{"compound": "NiCuPt₄Fe₂", "space_group": "#123", "system": "1 + 1 superlattice", "method": "MACE-MPA-0 (machine-learned potential)", "remark": "not the ground state", "c44 [GPa]": 107.3, "Poisson's ratio (Voigt–Reuss–Hill average)": 0.328, "longitudinal acoustic velocity (polycrystalline average) [km s⁻¹]": 4.632, "isotropic aggregate VS [km s⁻¹]": 2.342, "Debye temperature (elastic) [K]": 325.3}
{"compound": "CaLaPbSn5", "space_group": "Pmm2", "system": "3 + 3 superlattice", "method": "DFT (PBEsol)", "DOS near EF (about ±0.4 eV) [states/eV per atom]": 0.511}
{"compound": "MoReS2TeSe", "space_group": "Pm", "system": "2 + 2 superlattice", "method": "PBE+D3(BJ)", "DOS near EF (about ±0.4 eV) [states/eV per atom]": 0.418}
{"compound": "HfTiV2C2N2", "space_group": "P4/mmm", "system": "1 + 1 superlattice", "method": "PW91", "DOS near EF (about ±0.4 eV) [states/eV per atom]": 0.568}